DFT results

Within G0W0@r2SCAN, with the vacuum from r2SCAN, C7GeSi6(010) surface (Cmc21) is found to have an ionisation energy by G0W0 at the most stable face of 6.26 eV and an electron affinity by G0W0 of 2.93 eV.

Within band alignment in G0W0 (on r2SCAN's bands), the (0001) surface of TlAs4O6I (P6/mmm) is found to have an ionisation energy by G0W0 at the most stable face of 7.26 eV and an electron affinity by G0W0 of 2.75 eV.

Within band alignment in G0W0 (on r2SCAN's bands), S7W2Zn(100) surface (C2) is found to have an ionisation energy by G0W0 at the most stable face of 7.31 eV and an electron affinity by G0W0 of 5.20 eV.

OZn(100) surface (P42/mnm) was studied in band alignment in G0W0 (on r2SCAN's bands), where its ionisation energy by G0W0 at the most stable face equals 7.40 eV and its electron affinity by G0W0 equals 4.49 eV. In experiments on OZn (P63mc), the ionisation energy is 7.7 eV (hole-blocking layer, quoted as HOMO level) and the electron affinity is 4.17 eV (from conduction band minimum versus vacuum).

BaNb2O6(010) surface (Pbam) was studied in band alignment in G0W0 (on r2SCAN's bands), where its ionisation energy by G0W0 at the most stable face equals 6.76 eV and its electron affinity by G0W0 equals 2.40 eV.

Within band alignment in G0W0 (on r2SCAN's bands), beta-ClNZr(0001) surface is found to have an ionisation energy by G0W0 at the most stable face of 7.63 eV and an electron affinity by G0W0 of 4.58 eV.

O6PbSb2(0001) surface (P-31m) was studied in band alignment in G0W0 (on r2SCAN's bands), where its ionisation energy by G0W0 at the most stable face equals 6.71 eV and its electron affinity by G0W0 equals 2.76 eV.

FO2SeTl(001) surface (P21/m) was studied in band alignment in G0W0 (on r2SCAN's bands), where its ionisation energy by G0W0 at the most stable face equals 7.24 eV and its electron affinity by G0W0 equals 2.25 eV.

Within band alignment in G0W0 (on r2SCAN's bands), I4MgSn(0001) surface (P-3m1) is found to have an ionisation energy by G0W0 at the most stable face of 6.46 eV and an electron affinity by G0W0 of 3.32 eV.

O2S5W2Zn(100) surface (C2) was studied in band alignment in G0W0 (on r2SCAN's bands), where its ionisation energy by G0W0 at the most stable face equals 7.97 eV and its electron affinity by G0W0 equals 5.23 eV.

Br4NbOTl(100) surface (C2) was studied in band alignment in G0W0 (on r2SCAN's bands), where its ionisation energy by G0W0 at the most stable face equals 7.83 eV and its electron affinity by G0W0 equals 5.30 eV.

Within band alignment in G0W0 (on r2SCAN's bands), Li2O4PbZn(001) surface (I-42m) is found to have an ionisation energy by G0W0 at the most stable face of 5.68 eV and an electron affinity by G0W0 of 3.04 eV.

Within band alignment in G0W0 (on r2SCAN's bands), As4CsIO6(0001) surface (P6/mmm) is found to have an ionisation energy by G0W0 at the most stable face of 7.43 eV and an electron affinity by G0W0 of 2.95 eV.

Within band alignment in G0W0 (on r2SCAN's bands), LiS4SbZn(100) surface (I-4) is found to have an ionisation energy by G0W0 at the most stable face of 7.95 eV and an electron affinity by G0W0 of 4.51 eV.

Within band alignment in G0W0 (on r2SCAN's bands), ClIRb(110) surface (I4/mmm) is found to have an ionisation energy by G0W0 at the most stable face of 7.29 eV and an electron affinity by G0W0 of 2.97 eV.

The (100) surface of TlLaI4 (C2/m) was studied in band alignment in G0W0 (on r2SCAN's bands), where its ionisation energy by G0W0 at the most stable face equals 7.36 eV and its electron affinity by G0W0 equals 3.77 eV.

Within band alignment in G0W0 (on r2SCAN's bands), As4INaO6(0001) surface (P6/mmm) is found to have an ionisation energy by G0W0 at the most stable face of 7.23 eV and an electron affinity by G0W0 of 2.72 eV.

Within band alignment in G0W0 (on r2SCAN's bands), the (10-12) surface of HgAs2O6 (P-31m) is found to have an ionisation energy by G0W0 at the most stable face of 8.94 eV and an electron affinity by G0W0 of 5.83 eV.

O6Pb3Ti(10-11) surface (R3) was studied in band alignment in G0W0 (on r2SCAN's bands), where its ionisation energy by G0W0 at the most stable face equals 5.79 eV and its electron affinity by G0W0 equals 3.03 eV.

Within band alignment in G0W0 (on r2SCAN's bands), Ge2S6Sn(001) surface (Ccce) is found to have an ionisation energy by G0W0 at the most stable face of 7.02 eV and an electron affinity by G0W0 of 4.65 eV.

Within band alignment in G0W0 (on r2SCAN's bands), BaO6PoSn(0001) surface (P312) is found to have an ionisation energy by G0W0 at the most stable face of 6.28 eV and an electron affinity by G0W0 of 2.52 eV.

Within band alignment in G0W0 (on r2SCAN's bands), the (011) surface of InSbO4 (P21/c) is found to have an ionisation energy by G0W0 at the most stable face of 9.26 eV and an electron affinity by G0W0 of 6.04 eV.

The (102) surface of LiZn2InO4 (I-4) was studied in band alignment in G0W0 (on r2SCAN's bands), where its ionisation energy by G0W0 at the most stable face equals 7.53 eV and its electron affinity by G0W0 equals 4.41 eV.

AsLiO8Sb2(100) surface (Cmmm) was studied in band alignment in G0W0 (on r2SCAN's bands), where its ionisation energy by G0W0 at the most stable face equals 9.49 eV and its electron affinity by G0W0 equals 6.41 eV.

The (112) surface of Bi2MgTiO6 (I4mm) was studied in band alignment in G0W0 (on r2SCAN's bands), where its ionisation energy by G0W0 at the most stable face equals 6.61 eV and its electron affinity by G0W0 equals 3.92 eV.

wurtsalt N2ZnZr(11-20) surface (P3m1) was studied in band alignment in G0W0 (on r2SCAN's bands), where its ionisation energy by G0W0 at the most stable face equals 4.99 eV and its electron affinity by G0W0 equals 1.82 eV.